{"compound": "polar Pca2₁ phase of Hf0.25Zr0.75O2 with 6.25 cat.% Al and compensating vacancies on 1.56% of O sites", "system": "relaxed lattice parameters and positions (zero stress), one Zr23Hf7Al2O63 SQS, no configurational averaging", "method": "r2SCAN+rVV10", "average Born effective charge of Al [e]": 3.36, "average Born effective charge of Zr [e]": 5.31, "average Born effective charge of Hf [e]": 5.21, "average Born effective charge of O [e]": -2.62}
{"compound": "gallium zinc oxide (amorphous, 2 Ga per 1 Zn)", "system": "O atom (neighbours Ga at 1.81 Å (which has 4 O), Zn at 1.94 Å (4 O), Zn at 1.96 Å (3 O); 2.27 Å from the defect) at an O vacancy (charge +1; the missing O was bonded to 2 Ga and 2 Zn; nearest metals Zn at 1.8 Å, Zn at 1.8 Å, Ga at 2.1 Å, Ga at 2.4 Å and Ga at 3.5 Å)", "method": "DFT-r2SCAN", "remark": "not checked against measurements; a learned potential made the glass; this form is never the stable one in HSE06", "isotropic component of the ¹⁷O hyperfine tensor [MHz]": -82.0, "¹⁷O hyperfine principal value (smallest in magnitude) [MHz]": -72.0, "intermediate-magnitude ¹⁷O A-tensor principal component [MHz]": -72.0, "¹⁷O hyperfine coupling Azz (largest-magnitude principal value) [MHz]": -100}
{"compound": "short-circuited Re(0001)/Pca2_1-HfO2(001)/Re(0001) heterostructure", "system": "film thickness: 8 cation planes, electrodes: hcp Re strained to the film, interfaces: abrupt, single domain, P reference: cubic fluorite", "method": "PBEsol on r2SCAN+rVV10 geometries", "remark": "the same calculation in r2SCAN+rVV10 missed its lab check; the electrode is strained by up to 5.3%; includes any change in the interface's bonding", "electron barrier change ΔΦn upon polarization switching (away from the electrode minus toward it) [eV]": -1.26}
{"compound": "the aqueous oxidation of the Ge-Ge bond of Ge(GeH3)(OH)2-GeH3 (a cluster model of germanium) by Br2", "system": "3 further explicit waters, etchant at 1 mol/L, one-step oxidation", "method": "LC-ωPBE-D3(BJ)/SMD//B3LYP-D4", "remark": "this method missed its lab check; ωB97M-V's barriers for Ge and SiGe are far above those from measured etch rates", "Gibbs energy of activation at 25 °C taken as the largest increase from the reactants or any preceding minimum [kJ mol⁻¹]": 95.2, "decadic logarithm of the Eyring–Polanyi rate per bond in s⁻¹ at 25 °C with etchant at 1 mol dm⁻³": -3.9}
{"compound": "a free-standing (111) film of 6 cation layers cut from monoclinic (P21/c) HfO2", "system": "bare, doped with 1 Al for Hf and 1 interstitial H per 49 Å² cell, dopants in the outermost cation layer", "method": "r2SCAN+rVV10", "remark": "this method missed its lab check", "ΔE_seg vs. mid-slab site (< 0 if segregation is favored) [eV per Al]": -1.118}
{"compound": "monoclinic gallium(III) oxide", "system": "N replacing O complexed with Zn replacing Ga, spin-1/2 complex with net charge +3 and nearly Cs symmetry, on the gallium and oxygen sites with 4 O and 3 Ga neighbors at mean distances of 1.84 and 1.91 Å respectively", "method": "PBEsol on HSE06 geometries", "total net spin on gallium atoms [electrons]": 0.04, "total net spin on nitrogen atoms [electrons]": 0.58, "total net spin on oxygen atoms [electrons]": 0.35, "total net spin on zinc atoms [electrons]": 0.03}
{"compound": "the aqueous cleavage of the Si-Si bond of Si(OH)3-SiH2PH2 (a cluster model of phosphorus-doped silicon) by HF2⁻", "system": "3 further explicit waters, etchant at 1 mol/L, associative path", "method": "B3LYP-D4/C-PCM", "remark": "this method missed its lab check", "free energy rise between the two structures that determine the ωB97M-V barrier (25 °C) [kJ mol⁻¹]": 77.3}
{"compound": "SiO2 on Si(001) under 1.5% biaxial tensile strain", "system": "Si atom (bonded to 4 O at 1.62 to 1.64 Å; 5.4 Å from the defect's centre; 4.0 Å into the amorphous SiO2 from the other interface) at interstitial H (charge +1; 4.7 Å into the amorphous SiO2 from the interface) in a stack", "method": "DFT-HSE06", "remark": "one small model of the interface", "ground-state Si partial charge from intrinsic atomic orbitals [e]": 1.86}
{"compound": "bare Ru(0001)", "system": "band of the C-H stretch of CH3 bonded to Ru and Si (the higher in wavenumber of 2 such; 2 modes per cell) at the reacting site after the step SiHMe3 → SiMe3* + H*, 1.0 nm² cell", "method": "DFT-PBEsol", "remark": "such values missed their lab check in r2SCAN+rVV10; the product may have lower forms", "intensity-weighted mean harmonic frequency [cm-1]": 2964}
{"compound": "gallium zinc oxide (amorphous, 1 Ga per 1 Zn)", "system": "O atom (of a hydroxyl; neighbours Ga at 1.86 Å (which has 4 O), Zn at 1.95 Å (4 O); H at 0.973 Å; 0.97 Å from the defect) at interstitial H (charge +1; as a hydroxyl; nearest metals Ga at 2.4 Å, Zn at 2.6 Å, Zn at 2.9 Å, Ga at 3.2 Å and Zn at 3.2 Å)", "method": "DFT-r2SCAN", "remark": "such values missed their lab check; a learned potential made the glass; includes a lasting rearrangement of the glass", "C_Q (e²qQ/h) of ¹⁷O [MHz]": 7.36, "EFG tensor asymmetry": 0.77}
{"compound": "baddeleyite-type hafnia", "system": "Sc replacing Hf complexed with the H interstitial, lowest-energy configuration for each charge state", "method": "DFT-HSE06", "remark": "not checked against measurements", "(+1/0) CTL above the VBM [eV]": 0.35, "pressure coefficient of the energy separation from the VBM up to the (+1/0) level [meV/GPa]": -7, "d(EC − ET)/dp, +1/0 level [meV/GPa]": 7}
{"compound": "bilayer of a-Al2O3 on top of a-InGaZnO4", "system": "In atom (bonded to 6 O at 2.08 to 2.41 Å; 2.8 Å from the defect's centre; 0.7 Å into the amorphous InGaZnO4 from the interface) at an O vacancy with added N (charge +5; 1.9 Å into the amorphous InGaZnO4 from the interface) in a stack", "method": "PBEsol ΔSCF on HSE06 geometries", "remark": "atoms' shifts narrowly missed their lab check; one small model of the interface; includes a wider rearrangement of the stack; an unsure alignment; atoms move off their sites; the passivant doesn't stay bonded at the defect", "In 3d core-level shift with respect to the mean binding energy in the interior of a-InGaZnO4 without the defect [eV]": 0.94, "initial-state term of the In 3d XPS chemical shift, measured from the mean peak position within the amorphous InGaZnO4 layer of the model without the defect [eV]": 0.92, "total minus initial-state In 3d BE shift, both measured from the mean line inside the amorphous InGaZnO4 with the defect absent [eV]": 0.02}
{"compound": "Cu(110) (clean surface)", "system": "surface Cu atom (bonded to 7 Cu, and to Cl and Mo of the adsorbate; level with the adsorbate-free surface's top heavy atom) beside the adsorbed product of the step MoO2Cl2 → MoO2Cl* + Cl*, surface concentration Γ = 0.93 nm⁻²", "method": "RPBE ΔSCF on r2SCAN+rVV10 geometries", "remark": "its lab check passed, but had no case like this; not fully relaxed in its magnetic state; the product may have lower forms", "EB(Cu 2p3/2) (EF = 0, calibrated to one experimental line) [eV]": 932.74, "Cu 2p3/2 core-level shift with respect to the substrate line [eV]": -0.07}
{"compound": "aqueous conversion of [Zr(C2H3O2)(OH)2(H2O)5]⁺ (dodecahedral, singlet, ligand bound by 1 carboxyl O) to [Zr(C2H3O2)(OH)2(H2O)3]⁺ (octahedral, singlet, ligand bound by 1 carboxyl O)", "system": "balanced by liquid water; ligand, in any protonation state: acetate", "method": "r2SCAN-D4/SMD//B3LYP-D4 with no outer waters", "remark": "not checked against measurements", "standard ΔG at 25 °C [kJ mol⁻¹]": -19.1}
{"compound": "Ta2N", "space_group": "P-31m", "system": "Sc migration by the vacancy mechanism, on Ta's site, paired with a vacancy of Ta", "method": "RPBE on r2SCAN geometries", "remark": "not checked against measurements", "binding energy of the solute–vacancy pair (positive values mean binding) [eV]": -0.01}
{"compound": "amorphous InGaZnO4 (cooled at 270 K/ps)", "system": "O atom (neighbours Zn at 1.90 Å (which has 4 O), In at 2.00 Å (3 O), In at 2.07 Å (5 O); 3.54 Å from the defect) at an O vacancy holding one H (charge 0; as H on metal; the missing O was bonded to 1 In and 3 Zn; nearest metals Zn at 1.9 Å, Zn at 2.1 Å, Zn at 2.3 Å, In at 2.5 Å and Ga at 3.7 Å)", "method": "HSE06 on r2SCAN geometries", "remark": "not checked against measurements; a learned potential made the glass; the structure isn't a minimum in HSE06; this form is never the stable one in HSE06", "isotropic component of the ¹⁷O hyperfine tensor [MHz]": -53.3, "¹⁷O hyperfine principal value (smallest in magnitude) [MHz]": -41.2, "intermediate-magnitude ¹⁷O A-tensor principal component [MHz]": -42.3, "¹⁷O hyperfine coupling Azz (largest-magnitude principal value) [MHz]": -76.3}
{"compound": "oxidation of the Si–C bond in Si(OH)F2-CH3 (a cluster model of a low-k organosilicate dielectric) by aqueous H2O2", "system": "3 additional explicit water molecules, 1 M etchant, stepwise oxidation", "method": "DLPNO-CCSD(T)/CBS//B3LYP-D4 plus ωB97M-V/SMD solvation", "remark": "this method missed its lab check; in ωB97M-V/SMD it lies below a neighboring minimum, so is no barrier from that side", "ΔG at 25 °C from the separated reactants to the first transition state (Si–O bond formation with hydrogen transfer) [kJ mol⁻¹]": 60.5}
{"compound": "hexagonal lanthana", "system": "N replacing O, charge +4, at a 4-fold site of O, C1 but nearly Cs symmetry, local vibrational mode: the 2nd highest of 3, an asymmetric O-N-O stretch", "method": "DFT-r2SCAN", "remark": "its lab check passed, but had no case like this", "ω_harm [cm-1]": 879, "harmonic frequency ω with nitrogen-15 substituted for the defect's nitrogen-14 atom [cm-1]": 861}
{"compound": "indium gallium oxide (amorphous, 2 In per 1 Ga)", "system": "In atom (bonded to 5 O; 2.63 Å from the defect) at interstitial H (charge +1; as a hydroxyl; nearest metals Ga at 2.4 Å, In at 2.6 Å, Ga at 2.9 Å, In at 2.9 Å and In at 3.1 Å)", "method": "DFT-r2SCAN", "remark": "not checked against measurements; a learned potential made the glass; without the cell's charged background, about 0.2 eV higher per unit of positive charge; with the core hole its sign may differ", "In 1s binding energy shift in the initial-state approximation, relative to the In mean in the pristine film [eV]": 0.38, "In 1s binding energy shift without final-state effects, relative to the same atom in the absence of the defect [eV]": 0.34}
{"compound": "the reaction Ti(CH3)2Cp2(g) + 2 (CH3)3CNH2(g) → Ti(s) + 2 CpH(g) + 2 CH3C(CH3)NH(g) + 4 CH3(g)", "method": "optB88-vdW//rev-vdW-DF2", "remark": "this method missed its lab check, putting depositions too far uphill", "ΔEel for the reaction [eV]": 11.28, "reaction free energy ΔG(T = 200 °C, pi = 1 bar for each gas) [eV]": 6.45, "reaction free energy ΔG(T = 300 °C, pi = 1 bar for each gas) [eV]": 5.59, "reaction free energy ΔG(T = 400 °C, pi = 1 bar for each gas) [eV]": 4.74}
{"compound": "gas-phase dissociative ionization e⁻ + MgCpCl → MgCl + Cp⁺ + 2 e⁻", "method": "ωB97M-V//ωB97X-D3(BJ)", "remark": "not checked against measurements", "thermochemical onset at 0 K [eV]": 11.95}
{"compound": "amorphous Si2N2O with 1.7 NH2, 3.4 OH and 3.4 NH per nm²", "system": "etch step (*N)(*O)2Si(NH2) + HF(g) + HF(g) → (*O)2SiF(NH2) + *NH + HF(g) (HF breaking the Si-N back bond, with a second HF as the proton's relay), at the Si that starts bonded to O at 1.63, O at 1.64, N at 1.71 and N at 1.72 Å, whose 1.72 Å bond breaks, 1.18 nm² cell", "method": "r2SCAN+rVV10", "remark": "its edge-sharing tetrahedra may be unusually reactive; one patch of a glass that a learned potential made; one site of one small amorphous model; the surface is metastable, as it has a lower form", "ZPE correction to the reaction energy (separated reactants → separated products) [eV]": 0.15}
{"compound": "gaseous BCl2(NSi2H6)", "system": "name: dichloro(disilylamino)borane", "method": "G0W0@ωB97X-D3(BJ)//ωB97X-D3(BJ)", "binding energy of occupied level 1, counted from the highest, with levels of like energy grouped [eV]": 10.9, "binding energy of occupied level 2, counted from the highest, with levels of like energy grouped [eV]": 11.5, "binding energy of occupied level 3, counted from the highest, with levels of like energy grouped [eV]": 12.0, "binding energy of occupied level 4, counted from the highest, with levels of like energy grouped [eV]": 12.4, "binding energy of occupied level 5, counted from the highest, with levels of like energy grouped [eV]": 12.6, "binding energy of occupied level 6, counted from the highest, with levels of like energy grouped [eV]": 12.9}
{"compound": "amorphous In-Ga oxide (In:Ga = 1:2)", "system": "O atom (bonded to 3 In and 1 Ga; 2.70 Å from the defect) at interstitial H (charge -1; as H on metal; nearest metals Ga at 1.7 Å, In at 1.9 Å, In at 2.4 Å, Ga at 2.9 Å and Ga at 3.4 Å)", "method": "HSE06 on r2SCAN geometries", "remark": "such values missed their lab check; a learned potential made the glass; usually not the lowest form at this charge", "C_Q (e²qQ/h) of ¹⁷O [MHz]": -2.14}